Simulation summary

We ran transition-state theory on rev-vdW-DF2//r2SCAN+rVV10 on the reaction [C2H3O2]* + MoCl5 → Cl* + [C2H3O2]MoCl4 at a full inhibitor layer of acetic acid (bound by AcOH + OH* → C2H3O2* + H2O; 3.4 per nm²) on amorphous SiO2 with 4.1 OH per nm² (1.45 nm² cell, gas at 10 Pa) (remark: not checked against measurements; from a constrained structure, not a true saddle; one patch of a glass that a learned potential made; the slab has a lower form; with estimated vibrations) and found that its lg(r_net / s⁻¹) per site, competing pathways excluded, T = 250 °C is -8.9, its lg(r_net / s⁻¹) per site, competing pathways excluded, T = 400 °C is -7.0 and its lg(r_net / s⁻¹) per site, competing pathways excluded, T = 550 °C is -5.8.